crystal & space group & case & theory & remark & theoretical band gap [eV] \\
\hline
CoZnO2 & P3m1 & +1.5% biaxial strain in the (0001) plane, other dimensions held & LDA+U & not the ground state & 0.80 \\